## c-Si, Sc interstitial (Scᵢ), charge +2, spin 1/2, about C3v symmetry, nucleus: Si with 4 Si at 2.35 to 2.47 Å and 1 Sc at 2.77 Å, 2.77 Å from the atom with the most spin, mean of 3 alike
HSE06 results
N↑ − N↓ in the atom's Voronoi cell: 0.024 electrons
PAW-sphere s spin population of the atom: -0.001 electrons
p-projected spin magnetization within the atom's PAW sphere: -0.001 electrons
Nd↑ − Nd↓ in the atom's PAW sphere: 0.003 electrons